DFT results

Ti5Co [P63/mmc], (10-10) surface, 14.1 Å film / DFT (PBEsol) / γ_surf: 1.9 J/m2
alpha2-AlTi₃ / r2SCAN meta-GGA / a: 5.750 angstrom / length of lattice vector c: 4.628 angstrom; vs expt.: a = 5.798, c = 4.641 Å (D0_19, powder, 25.5 at.% Al, X-ray diffraction)